We ran LAK on r2SCAN geometries on an O atom (of a hydroxyl; neighbours Ga at 1.89 Å (which has 4 O), Zn at 2.02 Å (4 O); H at 0.973 Å; 0.97 Å from the defect) at interstitial H (charge +1; as a hydroxyl; nearest metals Ga at 2.4 Å, Zn at 2.5 Å, Ga at 2.7 Å, Ga at 3.4 Å and Zn at 3.5 Å) in amorphous InGaZnO$_4$ with a low mass density of 5.24 g cm⁻³ (remark: such values missed their lab check; a learned potential made the glass) and found that its electric quadrupole coupling constant C_Q of the O-17 nucleus is -6.89 MHz and its quadrupolar asymmetry parameter η$_Q$ is 0.61.
We ran hybrid DFT (HSE06) on an O vacancy near the interface of amorphous Al2O3 on amorphous InGaZn4O7 (0.7 Å into the amorphous Al2O3 from interface 1, at a site bonded to 2 Al + 1 Zn) (remark: one site in one model) and found that its net spin moment, q = +2 is 0.00 μ_B and its minimum cross-vacancy Al-Zn distance, q = +2 is 4.32 Å.
We ran transition-state theory with Eckart tunneling on ωB97M-V//ωB97X-D3(BJ) on the gas-phase reaction HF + Si(NH2)(OSiH3)3 → NH3 + SiF(OSiH3)3 (second reactant: a molecular model of an amino group on oxide; surface modeled: silicon oxynitride) (remark: not checked against measurements; overstated, as the saddle lies below the reactants) and found that its log10 of the per-collision reaction probability at 100 °C in the high-pressure limit is -7.0, its log10 of the per-collision reaction probability at 200 °C in the high-pressure limit is -6.7, its log10 of the per-collision reaction probability at 300 °C in the high-pressure limit is -6.5 and its log10 of the per-collision reaction probability at 400 °C in the high-pressure limit is -6.3.
We ran r2SCAN-D4//ωB97X-D3(BJ) on the gas-phase oxidative addition RhCp + H2O → RhHCp(OH) (remark: the same calculation in ωB97M-V missed its lab check on transition metals' reaction enthalpies) and found that its ΔH$_{rxn}$ at 298 K is -153.4 kJ mol⁻¹.
We ran hybrid DFT (HSE06) on chlorine substituting for oxygen in amorphous indium gallium zinc oxide (In:Ga:Zn = 1:3:6) (E$_F$ = E$_C$, with ½Cl$_2$ and ½O$_2$ as reference states) (remark: a learned potential made the glass; not checked against measurements; some of its traps are shallow in r2SCAN, and may ionise in a larger cell) and found that its formation energy spread (1σ) over sites at charge -1 is 1 eV.
When the reaction OH* + EtSH → SEt* + H2O (EtSH = ethanethiol) on methyl-terminated amorphous SiO$_2$ with residual OH (2.8 Si-CH$_3$ and 1.4 OH per nm²), a model of SiOCH (supercell area of 1.45 nm²) is calculated with HSE06-D3(BJ)//r2SCAN+rVV10 (remark: r2SCAN+rVV10 missed its lab check on barriers; one patch of a glass that a learned potential made; the slab may have a lower form), the barrier height measured from the adsorbed state is 1.70 eV and the transition-state energy relative to the separated reactants is 0.99 eV.
We ran r2SCAN+rVV10 on a single Cu adatom on two layers of pseudomorphic Pt on Ir(111) (remark: the added element's arrangement is assumed) and found that its adatom–Pt bond length (shortest) at the lowest-barrier diffusion transition state is 2.41 Å, its perpendicular height at the transition state for the most favourable hop, referenced to the clean surface's highest atom is 1.93 Å, its Bader charge in the transition state (TS) of the easiest hop is 0.41 e and its abs(m$_s$) of the adatom from Hirshfeld partitioning, saddle point of the lowest-barrier hop is 0.00 μ_B.
We ran PBE0-D3(BJ)//ωB97X-D3(BJ) on the gas-phase dissociative electron attachment e⁻ + Al(NH3) → Al⁻ + NH3 (remark: not checked against measurements; a structure keeps a stray imaginary mode) and found that its thermochemical threshold E$_{th}$(0 K) is 0.07 eV.
We ran HISS on a complex of substitutional Se and substitutional Sb (SeSi–SbSi) in Si (total spin moment of 0 μB in the +1 charge state and 1 μB in the 0 charge state) (remark: it has rearranged away from the named sites; such values missed their lab check) and found that its emission linewidth at 0 K for hole capture by the 0 charge state is 0.08 eV.
We ran ωB97M-V//ωB97X-D3(BJ) on gaseous Mo(OAc)2 (name: bis(acetato)molybdenum) (remark: not checked against measurements) and found that its VIE is 7.96 eV, its adiabatic ionisation energy is 7.28 eV and its vertical electron affinity is 0.22 eV.
When an N atom (in N2; bonded to N) of reacted N2O (split into N2 (on Co) and O (on Co)) on Co(0001) (clean surface) (adsorbed at a surface density of 1.19 × 10¹⁴ per cm²) is calculated with PBEsol ΔSCF on r2SCAN+rVV10 geometries (remark: other products may be lower), the N 1s binding energy (referenced to the Fermi level, calibrated to one measured line) is 398.90 eV.
We ran DFT (r2SCAN) on an Au-for-Ga substitution (AuGa) in β-Ga$_2$O$_3$ (C2/m) (ground-state structure at each charge state q) (remark: not checked against measurements) and found that its relaxation volume of the defect with charge +2, electron chemical potential at the VBM is 4.4 Å^3, its V$_{rel}$ (q = +2, E$_F$ = CBM) is 18.8 Å^3, its formation energy shift per percent of tensile biaxial (001) strain, q = +2, at E$_F$ = E$_V$ is -56 meV/% and its dE_f/dε (uniaxial stress ∥ [100], tensile ε > 0, q = +2, E$_F$ = E$_{VBM}$) is 16 meV/%.